Calculated properties

Calculations on orthorhombic Al5As3Se3 (Pmm2, No. 25) with DFT (r2SCAN) yield a phonon cutoff frequency of 433 cm-1, a highest LO phonon frequency at Γ of 430 cm-1, an average phonon frequency of 226 cm-1, a ΘD from the first moment of the phonon DOS of 434 K, a largest gap in the vibrational density of states (VDOS) of 62 cm-1 and a zero-point energy correction of 42.1 meV per atom.
Calculations on monoclinic Ba5B4O10F2 (C2/c, No. 15) with DFT (r2SCAN) yield a phonon cutoff frequency of 1430 cm-1, a highest LO phonon frequency at Γ of 1430 cm-1, an average phonon frequency of 429 cm-1, a ΘD from the first moment of the phonon DOS of 824 K, a largest gap in the vibrational density of states (VDOS) of 130 cm-1 and a zero-point energy correction of 79.9 meV per atom.
With DFT (r2SCAN), we obtain for ThCr2Si2-type LaCo2Si2 a phonon cutoff frequency of 380 cm-1, an average phonon frequency of 228 cm-1, a ΘD from the first moment of the phonon DOS of 438 K, a largest gap in the vibrational density of states (VDOS) of 51 cm-1, a zero-point energy correction of 42.5 meV per atom and a specific isochoric heat capacity cv at T = 298 K of 0.355 J g⁻¹ K⁻¹.
With r2SCAN+U, we obtain for tetragonal FeGeMoO6 (P42nm, No. 102) a phonon cutoff frequency of 820 cm-1, an average phonon frequency of 402 cm-1, a ΘD from the first moment of the phonon DOS of 771 K, a largest gap in the vibrational density of states (VDOS) of 0 cm-1, a zero-point energy correction of 74.8 meV per atom and a specific isochoric heat capacity cv at T = 298 K of 0.508 J g⁻¹ K⁻¹.
With r2SCAN+rVV10, we obtain for orthorhombic BaCaCdSb2 (Cmc21, No. 36) a phonon cutoff frequency of 219 cm-1, an average phonon frequency of 107 cm-1, a ΘD from the first moment of the phonon DOS of 206 K, a largest gap in the vibrational density of states (VDOS) of 0 cm-1, a zero-point energy correction of 20.0 meV per atom and a specific isochoric heat capacity cv at T = 298 K of 0.228 J g⁻¹ K⁻¹.
Calculations on O3-potassium chromite with r2SCAN+U yield a phonon cutoff frequency of 623 cm-1, an average phonon frequency of 342 cm-1, a ΘD from the first moment of the phonon DOS of 657 K, a largest gap in the vibrational density of states (VDOS) of 14 cm-1, a zero-point energy correction of 63.7 meV per atom and a specific isochoric heat capacity cv at T = 298 K of 0.636 J g⁻¹ K⁻¹.
With r2SCAN+U, we obtain for Ca2Mn(PO4)2·2H2O (P-1) a phonon cutoff frequency of 3300 cm-1, a highest LO phonon frequency at Γ of 3300 cm-1, an average phonon frequency of 707 cm-1, a ΘD from the first moment of the phonon DOS of 1357 K, a largest gap in the vibrational density of states (VDOS) of 1350 cm-1 and a zero-point energy correction of 131.6 meV per atom.
Calculations on Ca3InP3 (Pnma) with DFT (r2SCAN) yield a phonon cutoff frequency of 338 cm-1, a highest LO phonon frequency at Γ of 338 cm-1, an average phonon frequency of 188 cm-1, a ΘD from the first moment of the phonon DOS of 362 K, a largest gap in the vibrational density of states (VDOS) of 0 cm-1 and a zero-point energy correction of 35.1 meV per atom.
With DFT (r2SCAN), we obtain for orthorhombic Mn3Ni5 (Cmmm, No. 65) a phonon cutoff frequency of 301 cm-1, an average phonon frequency of 207 cm-1, a ΘD from the first moment of the phonon DOS of 397 K, a largest gap in the vibrational density of states (VDOS) of 0 cm-1, a zero-point energy correction of 38.5 meV per atom and a specific isochoric heat capacity cv at T = 298 K of 0.399 J g⁻¹ K⁻¹.
Calculations on rhombohedral ZnSnSbAs (R3m, No. 160) with r2SCAN+rVV10 (remark: may be too low, without LO-TO splitting) yield a phonon cutoff frequency of 240 cm-1.
With DFT (r2SCAN), we obtain for NaInGe2O6 pyroxene a phonon cutoff frequency of 917 cm-1, a highest LO phonon frequency at Γ of 917 cm-1, an average phonon frequency of 373 cm-1, a ΘD from the first moment of the phonon DOS of 715 K, a largest gap in the vibrational density of states (VDOS) of 177 cm-1 and a zero-point energy correction of 69.3 meV per atom.
Calculations on cubic Ba3BiO (Pm-3m, No. 221) with r2SCAN+rVV10 yield a phonon cutoff frequency of 293 cm-1, an average phonon frequency of 107 cm-1, a ΘD from the first moment of the phonon DOS of 205 K, a largest gap in the vibrational density of states (VDOS) of 46 cm-1, a zero-point energy correction of 19.8 meV per atom and a specific isochoric heat capacity cv at T = 298 K of 0.190 J g⁻¹ K⁻¹.
With DFT (r2SCAN), we obtain for rhombohedral Cs3(B12H12)Cl (R-3m, No. 166) a phonon cutoff frequency of 2606 cm-1, an average phonon frequency of 909 cm-1, a ΘD from the first moment of the phonon DOS of 1745 K, a largest gap in the vibrational density of states (VDOS) of 1441 cm-1, a zero-point energy correction of 169.1 meV per atom and a specific isochoric heat capacity cv at T = 298 K of 0.513 J g⁻¹ K⁻¹.
Calculations on tetragonal YNi4As2 (P42/mnm, No. 136) with DFT (r2SCAN) yield a phonon cutoff frequency of 282 cm-1, an average phonon frequency of 176 cm-1, a ΘD from the first moment of the phonon DOS of 337 K, a largest gap in the vibrational density of states (VDOS) of 0 cm-1, a zero-point energy correction of 32.7 meV per atom and a specific isochoric heat capacity cv at T = 298 K of 0.346 J g⁻¹ K⁻¹.
Calculations on orthorhombic Mg2ZnSe2S (Cmc21, No. 36) with DFT (r2SCAN) yield a phonon cutoff frequency of 377 cm-1, a highest LO phonon frequency at Γ of 377 cm-1, an average phonon frequency of 196 cm-1, a ΘD from the first moment of the phonon DOS of 376 K, a largest gap in the vibrational density of states (VDOS) of 14 cm-1 and a zero-point energy correction of 36.5 meV per atom.
Calculations on orthorhombic Ba2AlSbSe5 (Cmc21, No. 36) with r2SCAN+rVV10 yield a phonon cutoff frequency of 393 cm-1, a highest LO phonon frequency at Γ of 393 cm-1, an average phonon frequency of 132 cm-1, a ΘD from the first moment of the phonon DOS of 253 K, a largest gap in the vibrational density of states (VDOS) of 49 cm-1 and a zero-point energy correction of 24.5 meV per atom.